Q: What does PBE give for a neutral Li interstitial in GeSi3O8 (Cmmm) (24-atom cell)?
A: The maximum host-atom displacement is 0.177 Å.

Task: estimate the HSEsol result for the (11-20) surface of CdPbSeTe (P3m1) (9.2 Å film).
Answer: computed smallest direct gap 2.205 eV

Q: What does PBE+D3(BJ) give for the (0001) surface plane of hcp copper (19.1 Å film)?
A: The WF is 4.81 eV.
When Cu (phase not stated) is measured, the work function is 4.65 eV (clean surface in vacuum).

Task: estimate the HSE06@PBE result for a sheet of gamma-InSe (R3m) (3 layers).
Answer: computed smallest direct gap 1.393 eV
Experiment gives bulk InSe (rhombohedral, R3m) a smallest direct gap of 1.35 eV.

Task: estimate the PET-OMat-S+D3(BJ) (machine-learned potential) result for ordered In0.5Ga0.5Sb0.5As0.5 (R3m).
Answer: volume 28.7 Å³/atom

Q: What does LDA give for a tantalum-for-zirconium substitution (Ta_Zr) in ordered Hf0.2Zr0.4Ti0.4N (C2/m) (16.7% Ta)?
A: The density of electronic states g(E) within roughly 0.4 eV on either side of the Fermi level is 0.381 states/eV per atom.

Task: estimate the HSE06 result for the (100) surface of ZrTiO4 (Pmn21) (5.8 Å film).
Answer: CBM depth below vacuum 2.86 eV

Q: What does rigid-ion Morse (force field) give for the (100) surface plane of anatase-type zirconium dioxide (6.0 Å film)?
A: The surface energy per unit area is 2.07 J/m^2.
In the lab, ZrO2 (monoclinic, P21/c) shows a mean surface energy of 1.9 J/m² (surface enthalpy, derived from calorimetric data).

Q: What does rVV10 give for a sheet of MnZnCl4 (C2/m) (2 layers)?
A: The valence band maximum below the vacuum level is 6.41 eV.

Task: estimate the HSE06@PBE result for the (11-20) surface plane of PbSnTe2 (R-3m) (8.9 Å film).
Answer: computed smallest direct gap 1.017 eV

Task: estimate the r2SCAN result for the (001) surface of YNbO4 (P2/c) (7.9 Å film).
Answer: valence band maximum below the vacuum level 7.49 eV

Task: estimate the vdW-DF-C09 result for the (100) surface plane of ordered Hf0.5Zr0.5O2 (I-4m2) (4.0 Å film).
Answer: CBM depth below vacuum 2.85 eV

Task: estimate the PBEsol result for the (110) surface of AuIn2 (Fm-3m) (4.6 Å film).
Answer: surface energy per unit area 0.70 J/m^2

Task: estimate the PBE result for an arsenic-for-sulfur substitution (As_S) in a sheet of germanium monosulfide (GeS) (1 in 16).
Answer: substitution energy E_sub 1.55 eV

Q: What does PBE give for the (100) surface plane of titanium dioxide(B) (11.8 Å film)?
A: The valence band maximum below the vacuum level is 7.50 eV.
In experiments on TiO2 (phase not stated), the ionisation energy is 7.3 eV.

Q: What does PBEsol give for the (100) surface plane of In3P2As (I4/mmm) (3.9 Å film)?
A: The surface energy per unit area is 0.57 J/m^2.

Task: estimate the rVV10 result for TaSnTe4 (P2/m).
Answer: density of electronic states g(E) within roughly 0.2 eV on either side of the Fermi level 0.482 states/eV per atom

Task: estimate the MACE-MPA-0 (machine-learned potential) result for Si2As3PO14 (P1).
Answer: volume 10.9 Å³/atom

Task: estimate the Stillinger-Weber (force field) result for Hg3Zn2SeTe4 (Cm).
Answer: compression modulus 49 GPa

Task: estimate the r2SCAN result for a (11-20)-oriented slab of ordered Ba0.5Sr0.5O (about 8 Å thick ({110} on the underlying cubic axes), with Mg for the outermost Ba).
Answer: computed smallest direct gap 2.178 eV

Q: What does SevenNet-l3i5 (machine-learned potential) give for Hf2N2S (P6_3/mmc) (remark: without LO-TO splitting)?
A: The top zone-centre optical mode is 634 cm⁻¹.

Q: What does PBEsol give for Pd substituting for Co in RhCo (P-6m2) (12.5% Pd)?
A: The density of electronic states g(E) within roughly 0.4 eV on either side of the Fermi level is 1.246 states/eV per atom, the spin polarization near the Fermi level is -17.11 %, the total magnetic moment per cell is 18.71 μB and the max. atomic spin moment ms is 1.973 μB.

Task: estimate the SevenNet-0 (machine-learned potential) result for a neutral Cd interstitial in Cd3S2Se (P3m1) (24-atom cell, from the pure elements).
Answer: E_f 1.25 eV

Q: What does LDA give for an ultrathin sheet of Mo3Nb2VS12 (remark: doubtful)?
A: The density of electronic states g(E) within roughly 0.4 eV on either side of the Fermi level is 0.466 states/eV per atom.